Simulation summary

Crystal, System, Functional, Remark, "Core-level Cl 2p3/2 binding-energy shift (relative to Cl bonded to Ti in gaseous TiCl4, after adding the adsorbate-free surface's work function) [eV]", "Initial-state part of the Cl 2p3/2 shift (relative to Cl bonded to Ti in gaseous TiCl4, after adding the adsorbate-free surface's work function) [eV]", "Final-state (screening) part of the Cl 2p3/2 shift (relative to Cl bonded to Ti in gaseous TiCl4, after adding the adsorbate-free surface's work function) [eV]"
(110) surface of tungsten with a 2×1 superstructure of oxygen in threefold hollows at half-monolayer coverage, "Cl atom (in Cl3Ti; bonded to Ti, and to W of the surface) of the adsorbed product of the step TiCl4 → TiCl3* + Cl*, surface concentration Γ = 0.88 nm⁻²", r2SCAN ΔSCF on r2SCAN+rVV10 geometries, not checked against measurements; the product may have lower forms, -2.00, 0.42, -2.42